{"formula": "amorphous InGaZnO4 of low density (5.24 g/cm³)", "case": "H atom (neighbours Zn at 1.72 Å (which has 3 O), In at 1.91 Å (3 O); nearest O at 2.70 and 2.79 Å) at an O vacancy holding one H (charge 0; as H on metal; the missing O was bonded to 1 In, 1 Ga and 1 Zn; nearest metals In at 1.5 Å, Ga at 1.8 Å, Zn at 2.2 Å, Zn at 3.4 Å and Zn at 3.5 Å)", "xc": "DFT (r2SCAN)", "remark": "a learned potential made the glass; this form is never the stable one in HSE06", "s-projected atomic spin population (PAW sphere) [electrons]": 0.089}